| formula | symmetry | system | method | remark | result |
|---|---|---|---|---|---|
| PtO2 | P63mc | interstitial Cu | r2SCAN+rVV10 with HSE06 band edges | further charges may be stable | transition level above valence band (+1/0) 2.40 eV; transition level below conduction band (+1/0) 0.64 eV |
| Hf2ON2 | I4/mmm | Hf self-interstitial | hybrid DFT (HSE06) | further charges may be stable | transition level above valence band (+4/+3) 0.43 eV; transition level below conduction band (+4/+3) 2.59 eV; transition level above valence band (+3/+2) 1.49 eV; transition level below conduction band (+3/+2) 1.53 eV; transition level above valence band (+2/+1) 2.87 eV; transition level below conduction band (+2/+1) 0.15 eV |
| Y4GeTe4 | C2/m | Zr on Y's site, site 4i at 0.41 0 0.09 | hybrid DFT (HSE06) | - | transition level above valence band (+1/0) 0.17 eV; transition level below conduction band (+1/0) 0.00 eV |
| AgGaS2 | Pna2_1 | Si on the Ga site | DD-RSH-CAM | - | transition level above valence band (+1/0) 2.91 eV; transition level below conduction band (+1/0) 0.03 eV |
| Al4B6O15 | R3 | vacancy on the O sublattice, Wyckoff position 9b at (0.07, 0.68, 0.26) | hybrid DFT (HSE06) | further charges may be stable | transition level above valence band (+2/0) 3.38 eV; transition level below conduction band (+2/0) 4.38 eV; transition level above valence band (0/-2) 7.00 eV; transition level below conduction band (0/-2) 0.77 eV |
| beta-MgMoO4 | C2/m | Mo self-interstitial | hybrid DFT (HSE06) | - | transition level above valence band (+2/+1) 3.25 eV; transition level below conduction band (+2/+1) 1.94 eV; transition level above valence band (+1/0) 3.91 eV; transition level below conduction band (+1/0) 1.28 eV; transition level above valence band (0/-1) 5.10 eV; transition level below conduction band (0/-1) 0.09 eV |
| Ca4Nb2O9 | P2_1/c | Cl on the O site, Wyck. 4e, frac. coords [0.17, 0.17, 0.55] | hybrid DFT (HSE06) | further charges may be stable | transition level above valence band (+1/0) 4.44 eV; transition level below conduction band (+1/0) 0.51 eV |
| CaMgSi | Pnma | Al on the Mg site | hybrid DFT (HSE06) | - | transition level above valence band (+1/0) 0.28 eV; transition level below conduction band (+1/0) 0.01 eV |